{"formula": "w-AlN", "case": "complex formed by a gallium-on-aluminum substitution and a missing aluminum atom, charge -2, spin 1/2, about Cs symmetry, nucleus: Al with 4 N at 1.80 to 1.93 Å, 3.8 Å from the atom with the most spin, mean of 2 alike", "xc": "r²SCAN on HSE06 geometries", "²⁷Al quadrupolar coupling constant [MHz]": -8.48, "net spin within the atom's Voronoi cell [electrons]": 0.000}
{"formula": "alpha-Al₂O₃", "case": "complex formed by a germanium-on-aluminum substitution and a zirconium-on-aluminum substitution, charge -1, spin 1/2, about C3 symmetry, nucleus: Al with 6 O at 1.85 to 1.98 Å, 4.75 Å from the atom with the most spin, mean of 3 alike", "xc": "DD-PBE0 on HSE06 geometries", "²⁷Al quadrupolar coupling constant [MHz]": 2.34, "net spin within the atom's Voronoi cell [electrons]": 0.001}